[r2SCAN+rVV10] Rb3OI (space group P6_3/mmc, no. 194): bulk modulus B0 = 17 GPa
[r2SCAN+rVV10] Ni(IO3)2·2H2O (space group Pbca, no. 61): bulk modulus B0 = 29 GPa
[r2SCAN] Mg7Pd (space group R-3m): bulk modulus B0 = 50 GPa
[r2SCAN] Hf2Ru5SiB2 (space group P4/mbm): bulk modulus B0 = 270 GPa
[r2SCAN] delta-potassium hexafluoroaluminate: bulk modulus B0 = 46 GPa
[r2SCAN+rVV10] BiIn2SbTe4 (space group P2/m, no. 10): bulk modulus B0 = 39 GPa
[r2SCAN+rVV10] Y4SbAsTe2 (space group P2/m, no. 10): bulk modulus B0 = 70 GPa
[r2SCAN] neodymium cobalt boride (NdCo12B6) (space group R-3m, no. 166): bulk modulus B0 = 214 GPa
[r2SCAN] Co4Zn intermetallic (space group I4/m, no. 87): bulk modulus B0 = 187 GPa
[r2SCAN] Sr3AlHO4 (space group I4/mcm): bulk modulus B0 = 93 GPa
[r2SCAN+rVV10] barium iridium silver nitride (Ba2IrAgN) (space group P4/mmm, no. 123): bulk modulus B0 = 69 GPa
[r2SCAN] Y4Ag2AuAl (space group R-3m): bulk modulus B0 = 76 GPa
[r2SCAN] La8Rh3Ir2 intermetallic (space group C2/m, no. 12): bulk modulus B0 = 36 GPa
[r2SCAN+U] barium tantalum molybdenum oxide (Ba3Ta2MoO9) (space group P-3m1, no. 164): bulk modulus B0 = 176 GPa
[r2SCAN] strontium lanthanum aluminum oxide (SrLaAl3O7) (space group Cmm2, no. 35): bulk modulus B0 = 119 GPa
[r2SCAN] titanium zinc tin nitride (Ti4ZnSnN2) (space group P-6m2, no. 187): bulk modulus B0 = 153 GPa